Simulation summary

crystal; space group; system; theory; remark; ²⁷Al Fermi contact coupling A_iso [MHz]; ²⁷Al dipolar hyperfine coupling b (A_∥ = a_iso + 2b) [MHz]
alpha-Al₂O₃; #167; Tc atom occupying an Al lattice site, charge +2, spin 1, about C1 symmetry, nucleus: Al with 6 O at 1.84 to 1.96 Å, 3.32 Å from the atom with the most spin; PBEsol on HSE06 geometries; the isotropic part lacks core polarization; 8.76; 1.17
wurtzite AlN; P63mc; Ca on Al's site, charge 0, spin 1/2, about Cs symmetry, nucleus: Al with 4 N at 1.88 to 1.90 Å, 3.27 Å from the atom with the most spin; r2SCAN on HSE06 geometries; the isotropic part lacks core polarization; -0.09; 0.66